Simulation summary

C (Fd-3m, no. 227), silicon–vacancy pair, charge +1, spin 1/2, about C2h symmetry; DD-PBE0 on HSE06 geometries; net spin on all the C atoms: 0.98 electrons; net spin on all the Si atoms: 0.02 electrons
(101)-oriented alpha-cristobalite SiO2 with a silanol number of 4.9 OH/nm2 (all single silanols), reaction O-AlCl2* + N2H4 → O-AlCl(NHNH2)* + HCl (co-reactant's ligand exchange; following O-H* + AlCl3 → O-AlCl2* + HCl; the grafted Al is bonded to one O and one OH of the surface), 1.63 nm² cell; HSE06-D3(BJ)//r2SCAN+rVV10 (remark: r2SCAN+rVV10 missed its lab check on barriers; the products lie above the transition state; the saddle covers only part of the step); activation barrier (from the adsorbed state): 1.48 eV; transition-state energy (relative to the separated reactants): 0.22 eV; overall barrier (largest rise from any state to a later one, desorption included): 1.95 eV